## BaCuRuAs2 in No. 119, +0.5% biaxial strain in the (001) plane
DFT (PBE) results
DOS within ~0.2 eV of E_F: 0.733 states/eV per atom
E_strain: 0.249 meV atom⁻¹
average in-plane stress (tensile positive): 0.435 GPa

## CaCdO2 in No. 123
DFT (PBEsol) results
cell volume per atom: 14.3 Å3/atom

## HgGaS2Cl in P2/m
DFT (PBE) results
remark: doubtful
ε_∞ (isotropic average): 6.975

## CuGaTe2, isolated sheet
HSE06 hybrid DFT results
theoretical bandgap energy: 0.00 eV

## ordered Cd0.5Zn0.5Te in No. 156, +1% biaxial strain in the (0001) plane
r2SCAN meta-GGA results
strain along the (0001) plane normal: -0.600 %

## CaCl2 in No. 225
DFT (PBEsol) results
softest optical mode frequency at q = 0 (negative if unstable): 158.6 cm⁻¹
ε_∞ (isotropic average): 3.224
polarization-averaged long-wavelength refractive index: 1.796
double refraction (n_e − n_o): 0.000
experiment: CaCl2 (hydrophilite, Pnnm): refractive index = 1.605 (at 589 nm)

## Ga3AlN3Sb in No. 25
DFT-LDA results
cell volume per atom: 15.1 Å3/atom

## ordered Ge1.5Si1.5N4 in No. 146
DFT (PBEsol) results
remark: doubtful
heat of formation: -0.58 eV per atom

## ordered AlAs0.5Sb0.5 in No. 160
HSE06 hybrid DFT results
theoretical direct gap E_g,dir: 1.096 eV

## Li4Au2SnPb in R3m
PET-OMAD-S (machine-learned potential) results
elastic tensor component C44: 17.23 GPa

## Na6CS in No. 187
DFT (PBEsol) results
volumetric mass density: 1.785 g/cc
average nearest-neighbor distance: 2.643 Å
cell length a: 4.779 Å
length of lattice vector c: 8.562 Å
average distance from the S site to its 11 nearest neighbors: 3.078 Å

## ordered CuIn0.5Al0.5O2 in No. 12, +1% biaxial strain in the (001) plane, other dimensions held
SevenNet-0 (machine-learned potential) results
remark: without LO-TO splitting
highest-frequency Γ mode without LO–TO splitting: 650 cm⁻¹